Computed values

Calculations on Mn₃Ni₂ in P4/mmm with r2SCAN (remark: doubtful: it relaxed to a cell whose proportions differ from the given one's by over 8%) yield an atomic volume of 12.5 A^3/atom. Calculations on CrHgO₂ in R3̄m (using the CrZnO₂ cell parameters) with r2SCAN yield a density of states within about 0.2 eV of the Fermi energy of 0.309 states/eV per atom, a mean Fermi speed of 3.547 10⁵ m/s, a spin polarization near E_F of 63.58 % and a largest local spin magnetic moment μ_spin of 2.735 μ_B.